Computed values

| Crystal | Case | Theory | Remark | Length of the N–C bond [Å] | Length of the N–Zr bond [Å] | Vertical position with respect to the top non-H surface atom prior to adsorption [Å] |
|---|---|---|---|---|---|---|
| amorphous InGaZnO$_4$ with a surface OH density of 6.9 nm⁻² | N atom (in C8H25N4Zr; bonded to 2 C and Zr; one of 2 alike) of reacted Zr(NMe2)4 (turned into C8H25N4Zr (with H from the slab, on Ga and O)), coverage 0.86 per nm² | r²SCAN+rVV10 | one small patch, and a learned potential made the glass; the surface is metastable, as it has a lower form; other products may be lower | 1.45 | 2.11 | 2.3 |